DFT results

We ran TASK on an O vacancy decorated with NH near the interface of amorphous SiO<sub>2</sub> on amorphous InGaZnO<sub>4</sub> (1.3 Å into the a-InGaZnO<sub>4</sub> from interface 1) (remark: one site in one model; the glass itself may hold the carrier; the passivant doesn't stay bonded at the defect; includes a wider rearrangement of the stack; the same calculation in HSE06 missed its lab check) and found that its transition level above valence band of amorphous InGaZnO4 (+3/0) is 0.18 eV.
When an O vacancy with added Se near the interface of amorphous Al2O3 on amorphous InGaZnO4 (0.6 Å into the amorphous Al2O3 from interface 1) is calculated with TASK (remark: one site in one model; the passivant doesn't stay bonded at the defect; includes a wider rearrangement of the stack; its depth differs with its charge; the same calculation in HSE06 missed its lab check), the transition level above valence band of amorphous InGaZnO4 (+4/+2) is 0.74 eV.